According to TASK, interstitial O near the interface of amorphous HfO2 on amorphous In2O3 (2.3 Å into the amorphous In2O3 from interface 2, bonded to 1 In + 1 O at charge +2, bonded to 3 In at charge -2) (remark: one site in one model; shallow levels aren't counted; the defect moves or rebonds away from this site; its depth differs with its charge) has a preferred charge state for a Fermi level at the valence band top of amorphous In2O3 of 2 e and a q at EF = E_CBM of amorphous In2O3 of -2 e.